Simulation summary

[r²SCAN] GaP, Pt interstitial (Pt_i): distance from the Pt atom to its nearest neighbour, P (charge +2) = 2.33 Å, distance from the Pt atom to its nearest neighbour, P (charge +1) = 2.32 Å, distance from the Pt atom to its nearest neighbour, P (charge 0) = 2.35 Å